1. GeNi2SiTi2(010) (space group Pmc2_1), 14.0 Å film: BEEF-vdW N(E) within ~0.2 eV of EF 0.683 states/eV per atom
2. Nb2SeTe7W2 (space group P3m1): r2SCAN+rVV10 N(E) within ~0.4 eV of EF 0.476 states/eV per atom
3. CaCuPdZn (space group R3m): GGA-PBEsol mean atomic volume 19.0 Å3/atom
4. kesterite copper zinc germanium sulfide (space group I-4), Se-for-Cu substitution (SeCu) (site 2 of 2), 1 in 8: GGA-PBEsol (remark: doubtful: the cells may differ in a second way, such as a distortion that only some of them made, so their differences needn't come from the stated change) ΔE_sub 2.69 eV
5. Al7GaPd6Sr4Zn2 (space group I-42m): PET-OMat-S (machine-learned potential) Voigt–Reuss–Hill shear modulus 15.51 GPa, aggregate Young's modulus Y (VRH) 43.39 GPa, maximum phonon frequency at Γ (simulation cell) 266.5 cm⁻¹, E_mix (ref. Sr2Pd3ZnGa4 and Sr2Pd3ZnAl4, both P-4m2) 5.359 meV atom⁻¹, Poisson's ratio (Voigt–Reuss–Hill average) 0.398, polycrystalline longitudinal sound velocity 4.073 km s⁻¹
6. Lu3Ni2PdPb3 (space group P-62m): HSE06 formation energy -0.59 eV per atom
7. Pt3Sr2Zn6 (space group P-62m): PET-OMat-S (machine-learned potential) (remark: without LO-TO splitting) highest Γ-point phonon frequency 200 cm⁻¹
8. SbTeTi (space group Immm): GGA-PBEsol N(E) within ~0.2 eV of EF 0.193 states/eV per atom, Voigt–Reuss–Hill shear modulus 57.73 GPa, aggregate Young's modulus Y (VRH) 141.2 GPa, Poisson's ratio (Voigt–Reuss–Hill average) 0.223, polycrystalline longitudinal sound velocity 4.692 km s⁻¹, polycrystalline transverse sound velocity 2.802 km s⁻¹
9. MoO4Y (space group I4_1/amd): r²SCAN mean atomic volume 14.3 Å3/atom
10. BiSeBr (bismuth selenobromide), neutral Bi antisite on the Br site (BiBr) in a sheet, 36-atom cell: GGA-PBEsol (remark: doubtful) conduction band minimum below the vacuum level 5.13 eV
11. Pb2SSe3Sn2(110) (space group P4mm), 14.9 Å film: GGA-PBEsol E_surf 0.25 J/m^2
12. Y8Ge5Sn (space group I-4): OFR2 formation energy -0.95 eV per atom
13. Hf3Fe2Cu (space group P4/mmm), (110) surface, 10.9 Å film: r²SCAN E_surf 2.16 J/m^2
14. Cl6Cs2HgPd(100) (space group I4/mmm), 14.8 Å film: LDA theoretical electronic band gap 1.21 eV
15. Hf3Se2Te4 (space group P3m1): v2-sregTM (remark: doubtful) N(E) within ~0.4 eV of EF 0.182 states/eV per atom
16. Fe5Al8 (space group I-43m), Bi substituting for Fe (13-fold site), 1 in 10: r²SCAN a-axis length 8.986 angstrom, average bond length at the dopant site (13 nearest neighbors) 2.919 angstrom, ΔV_atom/V_atom 7.490 %